Computed values

formula & symmetry & method & remark & formation energy [eV/atom] \\
\hline
Pb8SSe3Te4 & R-3m, No. 166 & PET-MAD-S 1.6 (machine-learned potential) & - & -0.6 \\
Ag4InGaO8 & I-4, No. 82 & PBEsol & - & -0.6 \\
YAuNi & Imma, No. 74 & r2SCAN & - & -0.5 \\
LiAlS2 & I-42d, No. 122 & PET-OMat-S+D3(BJ) (machine-learned potential) & - & -1.4 \\
RaPtBr6 & R-3m & SCAN & doubtful: it includes the strain energy of another functional's geometry & -1.3 \\
SrPdSb & P-6m2, No. 187 & SCAN & - & -1.0 \\
Na2TlPS4 & I-42m & r2SCAN & - & -0.9 \\
In4Al2NSb3As2 & Pm, No. 6 & PBEsol+D3(BJ) & doubtful: it includes the strain energy of another functional's geometry & 0.0 \\
Rb2Mg2H4ClF & I4/mmm, No. 139 & SG4 & - & -0.9 \\
GaAl3N3P & Amm2 & r2SCAN & - & -1.0 \\
ZrTi3B2S2 & P3m1, No. 156 & r2SCAN & - & -1.3 \\
Al8As5Sb3 & R3m & optB88-vdW & doubtful: it includes the strain energy of another functional's geometry & -0.5 \\
Rb2NaBeF6 & Fm-3m, No. 225 & r2SCAN & - & -2.8 \\
In3PO7 & R3m, No. 160 & PBEsol & - & -1.8 \\
NbCoCu4 & F-43m, No. 216 & PBEsol & - & 0.1 \\
K2ScSbTeS3 & Pm, No. 6 & vdW-DF2 & doubtful: it includes the strain energy of another functional's geometry & -1.3 \\
RbKMg2P2 & P4mm, No. 99 & MS2 & doubtful: it includes the strain energy of another functional's geometry & -0.7 \\
CsRbLiAlH6 & P3m1, No. 156 & RPA@r2SCAN & - & -0.4 \\
Ga2Al3P2Bi3 & R3m, No. 160 & PBEsol & - & 0.0 \\
Ca2LaLu & P4mm, No. 99 & r2SCAN+D3(BJ) & - & 0.1 \\
Sn3Ge2Si & P3m1, No. 156 & PBEsol+D3(BJ) & - & 0.1 \\
LiBrF4 & I-4 & RPA@r2SCAN & doubtful: it includes the strain energy of another functional's geometry & -1.6 \\
Cd4Zn4S7Se & P3m1, No. 156 & r2SCAN-L & doubtful: it includes the strain energy of another functional's geometry & -0.8 \\
TaV3C4 & Pm-3m, No. 221 & RPA@r2SCAN & doubtful: it includes the strain energy of another functional's geometry & -0.5 \\